r2SCAN predicts that the tantalum manganese cobalt germanide TaMn<sub>4</sub>Co<sub>10</sub>Ge<sub>5</sub> (#166) has a maximum atomic magnetic moment μ<sub>max</sub> of 3.31 μB, a magnetisation μ<sub>0M</sub> of 1.13 T, an absolute value of the spin polarization at E<sub>F</sub> of 94 % and an energy change from FM to the most stable non-FM ordering of 14 meV per magnetic atom.